Na3Ce2PrS6 (C2/m) was studied in DFT (r2SCAN), where its magnetic moment at the cerium sites with the 4f moments of praseodymium omitted equals 0.99 μ_B.